First-principles data

Crystal, Symmetry, Theory, Result
Np₂LaNa₃Se₆, "C2/m, No. 12", r2SCAN+rVV10, "sizes of spin moments (with spin-orbit coupling, Np) 3.60 μB; net spin moment (with spin-orbit coupling) 7.76 μB per formula unit"
C₁₄H₂₄Cl₁₂MnN₈Nb₆, "Fm3̄m, No. 225", r2SCAN+rVV10, energy of formation -0.5 eV per atom
Ba3WO6, P-1, r2SCAN, hole mass (at 7° from the normal to the bc plane) 2.1 m_e; hole mass (at 12° from the normal to the ab plane) 9.5 m_e; hole mass (at 13° from b) 12 m_e
V₂MnAg₂Se₆, "C2/m, No. 12", r2SCAN, "electrons per atom (filled shells, Se 4p) 4.6; band centre from the Fermi level (filled shells, Se 4p) -3.18 eV"
Mg₆GeO₈, "Fm3̄m, No. 225", HSE06, computed band gap 6.2 eV
CrSnF4, C2/c, r2SCAN+U shifted to the HSE06 gap, onset of direct absorption at 1 per μm 3.33 eV; computed onset above band gap 0.35 eV; onset of direct absorption at 10 per μm 5.38 eV; direct absorption at 589 nm 0.00 per μm; efficiency of an ideal solar cell 0.5 μm thick by direct absorption 1.8 %
NpCe₂Cs₂S₆, "C2/m, No. 12", r2SCAN+rVV10, energy of formation -2.1 eV per atom
CaCu2Au4, I4/mmm, r2SCAN, states at the Fermi level 0.35 per eV per atom
ZnZr₂C, "R3̄m, No. 166", r2SCAN, computed band gap 0.0 eV
Ni3Pd3Sn2, Pmmm, r2SCAN, "electrons per atom (filled shells, Ni 3d) 8.9; band centre from the Fermi level (filled shells, Ni 3d) -1.32 eV; electrons per atom (filled shells, Pd 4d) 9.3; band centre from the Fermi level (filled shells, Pd 4d) -3.24 eV; electrons per atom (filled shells, Sn 5s) 1.4; band centre from the Fermi level (filled shells, Sn 5s) -7.95 eV"
Ce₄CNCl₂, "P2/m, No. 10", r2SCAN, net moment 0.0 μB per atom
CoSr₃ON₂, "P4/mmm, No. 123", r2SCAN, quadrupole coupling size (O) 0.887 MHz; highest NQR line (O) 0.266 MHz; field gradient Vzz (N) -1.90 ×10²¹ V/m²; field gradient's asymmetry (N) 0.04; quadrupole coupling size (N) 0.937 MHz; highest NQR line (N) 0.711 MHz